First-principles data

| formula | system | method | lowest optical phonon at the zone centre (negative if imaginary) [cm⁻¹] |
|---|---|---|---|
| D022 Pd3Ta | +3% (001) biaxial strain, out-of-plane dimension fixed | r2SCAN meta-GGA | 94.58 |